According to r²SCAN+rVV10, SnGe6Te8 (R-3) has a nearest-neighbour bond length d(Ge–Te) of 2.71 Å and a nearest-neighbour bond length d(Sn–Te) of 2.96 Å.
According to r2SCAN, Rb5Ge2O6 (No. 15) has a nearest-neighbour bond length d(Ge–O) of 1.73 Å and a nearest-neighbour bond length d(Rb–O) of 2.79 Å.
According to r2SCAN, La5Ti4O15 (No. 165) has a nearest-neighbour bond length d(Ti–O) of 1.88 Å and a nearest-neighbour bond length d(La–O) of 2.51 Å.
According to r²SCAN+U, Y2Fe2O7 (No. 227) has a nearest-neighbour bond length d(Fe–O) of 1.95 Å and a nearest-neighbour bond length d(Y–O) of 2.17 Å.
According to r²SCAN+rVV10, Sr4Se3 (No. 166) has a nearest-neighbour bond length d(Sr–Se) of 3.11 Å.
At the r²SCAN+rVV10 level, Sb4S3 (No. 166) shows a nearest-neighbour bond length d(Sb–S) of 2.68 Å and a minimum Sb–Sb interatomic distance of 2.84 Å.
At the r²SCAN+U level, VO2 (No. 62) shows a nearest-neighbour bond length d(V–O) of 1.67 Å.
According to r2SCAN, Ba4Nb2O9 (No. 176) has a nearest-neighbour bond length d(Nb–O) of 1.89 Å and a nearest-neighbour bond length d(Ba–O) of 2.63 Å.